Compound; Space group; Method; Result
(SF2)(N3S3F3); P1; r2SCAN+rVV10; calculated energy band gap 2.51 eV
LaPt; Cmcm; DFT-PBE; magnetization M 0.00 μB per atom